Calculations on H at the O position in polar orthorhombic ZrO₂ (site 4a, local environment Zr: 3, O: 1, mean bond length at the site 2.23 Å) with r2SCAN (remark: this charge state isn't settled) yield a distance from the H atom to its nearest neighbour, Zr (charge -2) of 2.01 Å, a displacement of the H atom from the lattice site (charge -2) of 0.45 Å, a distance from the H atom to its nearest neighbour, Zr (charge -3) of 1.99 Å and a displacement of the H atom from the lattice site (charge -3) of 0.45 Å.